Computed values

sinoite (Si2N2O) was studied in LDA, where its mean electron mass equals 0.48 electron masses.

Li2PtCl6 in Fm-3m was studied in WC, where its mean electron mass equals 0.50 electron masses.

SiC in P-6m2 was studied in r2SCAN, where its mean electron mass equals 0.38 electron masses. In experiments on SiC (phase not stated), the electron mass is 0.6 m_e (mean value).

cubic perovskite RbZnF3 in Pm-3m was studied in r2SCAN, where its mean electron mass equals 0.44 electron masses.

YScInN3 in P3m1 was studied in PBEsol, where its mean electron mass equals 0.46 electron masses.

Within optB88-vdW, B2NP in P-4m2 is found to have a mean electron mass of 0.34 electron masses.

KLaO2 in R-3m was studied in PBEsol, where its mean electron mass equals 0.82 electron masses.

ZnO ((0001) biaxial strain, ε = +3.6%) was studied in r2SCAN, where its mean electron mass equals 0.18 electron masses. In experiments on unstrained ZnO (wurtzite, P63mc), the electron mass is 0.24 m_e.

cubic BAs in F-43m was studied in LDA (VWN), where its mean electron mass equals 0.29 electron masses.

Within PBEsol, chalcopyrite AgAlTe2 is found to have a mean electron mass of 0.10 electron masses.

Within LDA, AlBN2 in R3m (+1.5% biaxial strain in the (0001) plane) is found to have a mean electron mass of 0.40 electron masses.

KLaTe2 in R-3m was studied in LDA, where its mean electron mass equals 0.54 electron masses.

Within GLLB-SC, AlBAs2 in R3m (remark: doubtful) is found to have a mean electron mass of 0.13 electron masses.

Within PBEsol, ordered Sc0.5In0.5N in R3m (at 10 GPa) is found to have a mean electron mass of 0.22 electron masses.

Within LAK, NaO3Br in R3m is found to have a mean electron mass of 0.62 electron masses.

ordered Mg0.5Hg0.5S in P-4m2 (-1% [001] uniaxial strain) was studied in MS2, where its mean electron mass equals 0.18 electron masses.